compound; space group; case; functional; result
hafnium cobalt germanide HfCo4Ge6; I-42m; (0 0 1) slab, 12.8 Å film; PBEsol; surface formation energy 1.4 J/m^2
monoclinic As2Se3; P21/c; Ga substituting for As (site 1 of 2), 1 in 16; r2SCAN+rVV10; substitutional energy -0.4 eV
scandium iridium germanide Sc4Ir7Ge6; Im-3m; silver at the iridium position (6-fold site), 14.3% Ag; M06-SX; average DOS within approximately ±0.4 eV of the Fermi level 0.262 states/eV per atom
calcium rhodium nickel antimonide Ca2RhNi3Sb4; P-4m2; -; HSE06; average DOS within approximately ±0.4 eV of the Fermi level 0.440 states/eV per atom